Calculated properties

gas-phase reaction CoCp(CO)2 + Si(OH)(NH2)3 → Co(OSi(NH2)3)(CO)2 + CpH, second reactant: a molecular model of a silanol on nitride; surface modeled: silicon nitride | ωB97X-D3(BJ) | r(H–C) for the bond formed in the second product: 1.11 Å | MBO of the newly formed H–C bond in product 2: 0.92